Computed values

We ran rev-vdW-DF2 on an ordered monolayer of the thiol C2H6S (R-SH → RS* + ½ H2, R = ethyl) on bare Rh(111) substrate (areal density 4.6 nm⁻², 2-molecule supercell) (remark: this kind of calculation missed its lab check; such changes were mostly too negative) and found that its ΔWF upon coating is -1.76 eV.
When IrCl(CO)3 adsorbed on B-precovered Ir(111) with 21.3 B atoms per nm² (surface cell area 1.03 nm²) is calculated with r2SCAN+rVV10//rev-vdW-DF2 (remark: the same calculation in rev-vdW-DF2 missed its lab check on clean surfaces; the surface itself rearranges; an adsorbed state may be short-lived; it may split as it lands; the search may have missed a lower arrangement of the layer), the change in adsorption energy relative to the clean surface (positive = weaker binding) is 1.24 eV.
We ran r2SCAN on O at the hcp Ru (21-31) twin grain boundary (Ru substitutional site, 0.6 Å off the boundary plane, 1 solute/0.93 nm²) (remark: this method missed its lab check; the solute relaxes over 1 Å off that site) and found that its solute trapping energy relative to an interstitial site in bulk Ru, negative if trapped is -1.32 eV.
We ran PBEsol on HSE06 geometries on Nb on Zr's site next to Sc on Zr's site in monoclinic ZrO2 (space group P21/c) (charge +1, spin 1/2, about C1 symmetry, nucleus: Nb with 7 O at 1.87 to 2.32 Å, part of the defect, 4.27 Å from the atom with the most spin) (remark: transition-metal guests' couplings missed their lab check; a lower, rearranged state exists) and found that its ⁹³Nb isotropic hyperfine coupling constant is -1.11 MHz and its dipolar ⁹³Nb hyperfine coupling T (A∥ = A_iso + 2T) is -0.09 MHz.